We ran HSE06 on a Ga vacancy near the interface of Si3N4 on the polar faces of Al0.25Ga0.75N (5.8 Å into the Al0.25Ga0.75N from interface 1, the metal face, (0001), of Al0.25Ga0.75N against Si3N4, at a site bonded to 4 N) (remark: one site in one model; a metastable level; the defect moves or rebonds away from this site; this method missed its lab check) and found that its thermodynamic charge transition level ε(+3/0) referenced to the Al<sub>0.25</sub>Ga<sub>0.75</sub>N valence band maximum is 1.21 eV.
We ran TASK on an Al vacancy near the SiO<sub>2</sub>/Al<sub>0.25</sub>Ga<sub>0.75</sub>N interface, polar faces of Al<sub>0.25</sub>Ga<sub>0.75</sub>N (3.1 Å deep in Al<sub>0.25</sub>Ga<sub>0.75</sub>N, measured from interface 1 (metal-polar (0001) face of Al<sub>0.25</sub>Ga<sub>0.75</sub>N against SiO<sub>2</sub>), 4 N neighbours) (remark: one site in one model; includes a wider rearrangement of the stack; not converged with the cell's size; the same calculation in HSE06 missed its lab check) and found that its thermodynamic charge transition level ε(-2/-3) referenced to the Al<sub>0.25</sub>Ga<sub>0.75</sub>N valence band maximum is 1.64 eV.